Computed values

Compound	Symmetry	Case	Functional	Remark	Mean outward relaxation of the nearest neighbours around the defect [Å]	Maximum displacement of a host atom from its unrelaxed position [Å]
WHfN	P31m, #157	neutral V<sub>N</sub> defect (site 1 of 2), periodic cell with 27 atoms	DFT-LDA	-	0.004	0.030
Nb<sub>3</sub>TaN<sub>4</sub>	Pmm2, #25	neutral V<sub>Nb</sub> defect (site 3 of 3), periodic cell with 32 atoms	r2SCAN meta-GGA	-	0.081	0.105
HfZr2TiO8	Cmmm	neutral Ti-on-Zr antisite, 24-atom cell	DFT (PBEsol)	-	-0.085	0.162
GaBP2	P3m1	neutral B-on-Ga antisite, 36-atom cell	DFT (PBEsol)	-	-0.246	0.267
W<sub>2</sub>TaN<sub>3</sub>	P-6m2, #187	neutral V<sub>Ta</sub> defect, periodic cell with 24 atoms	DFT (PBE)	-	0.076	0.098
Ni<sub>3</sub>PdSi<sub>4</sub>	Pm, #6	neutral V<sub>Si</sub> defect (site 2 of 4), periodic cell with 32 atoms	DFT (PBEsol)	-	-0.021	0.192
MoWS<sub>2</sub>Se<sub>2</sub>	P-6m2, #187	neutral V<sub>Mo</sub> defect, periodic cell with 24 atoms	PBE+D3(BJ)	-	0.015	0.046
LuCaNa<sub>3</sub>Se<sub>4</sub>	P-43m, #215	neutral Na<sub>Lu</sub> defect, periodic cell with 36 atoms	DFT (PBEsol)	-	0.431	0.431
WNbTaP<sub>3</sub>	P3m1, #156	neutral P<sub>W</sub> defect, periodic cell with 24 atoms	DFT (PBE)	-	-0.006	0.068
Y3Au2	P4/mbm	neutral Au vacancy, 30-atom cell	DFT (PBEsol)	-	0.010	0.118
ZrHfCN	P3m1, #156	neutral V<sub>N</sub> defect, periodic cell with 36 atoms	DFT (PBEsol)	-	0.063	0.127
K<sub>2</sub>SbNbO<sub>6</sub>	Pm, #6	neutral V<sub>O</sub> defect (site 3 of 5), periodic cell with 30 atoms	DFT (PBEsol)	-	0.194	0.272
Cs2PtC2	P-3m1	neutral Cs vacancy, 30-atom cell	r2SCAN meta-GGA	-	0.135	0.414
Bi<sub>2</sub>Mg<sub>2</sub>Ca	P-3m1, #164	neutral Mg<sub>Ca</sub> defect, periodic cell with 30 atoms	DFT (PBEsol)	-	-0.090	0.090
CrMo<sub>3</sub>N<sub>4</sub>	P-6m2, #187	neutral Cr<sub>Mo</sub> defect (site 1 of 2), periodic cell with 32 atoms	DFT (PBE)	doubtful	-0.034	0.042
Ge3N4	P31c	neutral N vacancy (site 2 of 4), 28-atom cell	r2SCAN meta-GGA	-	-0.084	0.088
spinel zinc indate	-	neutral V<sub>In</sub> defect, periodic cell with 28 atoms	DFT (PBEsol)	-	0.176	0.202
CdMgS<sub>2</sub>	P3m1, #156	neutral Cd<sub>Mg</sub> defect, periodic cell with 36 atoms	r2SCAN meta-GGA	-	0.086	0.095
Ga<sub>2</sub>S<sub>2</sub>Te	I4<sub>1</sub>md, #109	neutral V<sub>S</sub> defect, periodic cell with 30 atoms	DFT (PBE)	-	0.047	1.023
Hf<sub>4</sub>C<sub>3</sub>N	R-3m, #166	neutral V<sub>C</sub> defect (site 1 of 2), periodic cell with 32 atoms	DFT (PBEsol)	-	0.062	0.073
TiHf<sub>4</sub>S<sub>2</sub>Se<sub>8</sub>	P3m1, #156	neutral S<sub>Hf</sub> defect (site 1 of 4), periodic cell with 45 atoms	r²SCAN+D3(BJ)	-	-0.090	0.173
Ti<sub>2</sub>S<sub>3</sub>Se	P3m1, #156	neutral V<sub>S</sub> defect (site 1 of 3), periodic cell with 24 atoms	r²SCAN+D3(BJ)	-	0.205	0.209
ZnS	P3m1	neutral Zn vacancy (site 1 of 8), 48-atom cell	DFT (PBE)	-	-0.037	0.082
infinite-layer CuCaO<sub>2</sub>	-	neutral V<sub>Cu</sub> defect, periodic cell with 32 atoms	r2SCAN meta-GGA	-	0.117	0.117
PdPt<sub>7</sub>GeSi<sub>7</sub>	Pm, #6	neutral Ge<sub>Pt</sub> defect (site 3 of 5), periodic cell with 32 atoms	r2SCAN meta-GGA	-	0.059	0.299
Rb₃KH₂F₂	I4/mmm	V_H⁰, periodic cell with 32 atoms	r2SCAN meta-GGA	-	0.059	0.101
Al<sub>4</sub>CuIr	I422, #97	neutral V<sub>Ir</sub> defect, periodic cell with 24 atoms	DFT (PBEsol)	-	-0.056	0.149
InPd	P4/mmm, #123	neutral V<sub>Pd</sub> defect, +1% biaxial strain in the (001) plane, 32-atom supercell	DFT (PBE)	-	-0.051	0.052
NbHf<sub>2</sub>N<sub>3</sub>	Immm, #71	neutral V<sub>Hf</sub> defect, periodic cell with 30 atoms	DFT (PBEsol)	-	0.077	0.138
Bi<sub>3</sub>SbTe<sub>6</sub>	Cm, #8	neutral V<sub>Bi</sub> defect (site 1 of 3), periodic cell with 30 atoms	r²SCAN+D3(BJ)	-	0.014	0.594
KTaO3	Pm-3m	neutral O vacancy, 35-atom cell	r2SCAN meta-GGA	-	0.127	0.127
rock-salt ZrC	Fm-3m	neutral Zr vacancy, 32-atom cell	DFT (PBE)	-	0.106	0.106